Compound  Symmetry  Functional  Result
monoclinic K4Ba2SnP4 (potassium barium tin phosphide)  Cc, #9  r2SCAN+rVV10  mean net atomic charge of K from Bader analysis 0.74 e; mean net atomic charge of Ba from Bader analysis 1.32 e; mean net atomic charge of Sn from Bader analysis 0.79 e; mean net atomic charge of P from Bader analysis -1.60 e
tetragonal intermetallic ZrCd  P4/nmm, #129  r2SCAN  mean net atomic charge of Zr from Bader analysis 0.46 e; mean net atomic charge of Cd from Bader analysis -0.46 e
rhombohedral intermetallic BaPd6In12  R-3m, #166  r2SCAN  mean net atomic charge of Ba from Bader analysis 1.30 e; mean net atomic charge of Pd from Bader analysis -0.82 e; mean net atomic charge of In from Bader analysis 0.30 e
monoclinic Cs2ZnBiH (cesium zinc bismuth hydride)  P21/m, #11  r2SCAN+rVV10  mean net atomic charge of Cs from Bader analysis 0.71 e; mean net atomic charge of Zn from Bader analysis 0.21 e; mean net atomic charge of Bi from Bader analysis -1.08 e; mean net atomic charge of H from Bader analysis -0.55 e
trigonal intermetallic LaScPd2Zn2  P-3m1, #164  r2SCAN  mean net atomic charge of La from Bader analysis 1.50 e; mean net atomic charge of Sc from Bader analysis 1.56 e; mean net atomic charge of Pd from Bader analysis -1.29 e; mean net atomic charge of Zn from Bader analysis -0.24 e
SrRh2Si9  C2/c  r2SCAN  mean net atomic charge of Sr from Bader analysis 1.46 e; mean net atomic charge of Rh from Bader analysis -1.11 e; mean net atomic charge of Si from Bader analysis 0.09 e
monoclinic TiMoF6 (titanium molybdenum fluoride)  C2/m, #12  r2SCAN+U  mean net atomic charge of Ti from Bader analysis 2.25 e; mean net atomic charge of Mo from Bader analysis 2.25 e; mean net atomic charge of F from Bader analysis -0.75 e
rhombohedral SrHfSb2 (strontium hafnium antimonide)  R-3m, #166  r2SCAN+rVV10  mean net atomic charge of Sr from Bader analysis 1.37 e; mean net atomic charge of Hf from Bader analysis 1.65 e; mean net atomic charge of Sb from Bader analysis -1.51 e
orthorhombic intermetallic Ba3Sr4Ag4  Immm, #71  r2SCAN  mean net atomic charge of Ba from Bader analysis 1.02 e; mean net atomic charge of Sr from Bader analysis 1.01 e; mean net atomic charge of Ag from Bader analysis -1.78 e
cubic intermetallic MgNi  Fd-3m, #227  r2SCAN  mean net atomic charge of Mg from Bader analysis 1.42 e; mean net atomic charge of Ni from Bader analysis -1.42 e
TiRuSi  Ima2  r2SCAN  mean net atomic charge of Ti from Bader analysis 1.46 e; mean net atomic charge of Ru from Bader analysis -1.03 e; mean net atomic charge of Si from Bader analysis -0.43 e
trigonal MgIn4S7 (magnesium indium sulfide)  P-3m1, #164  r2SCAN+rVV10  mean net atomic charge of Mg from Bader analysis 1.70 e; mean net atomic charge of In from Bader analysis 1.42 e; mean net atomic charge of S from Bader analysis -1.05 e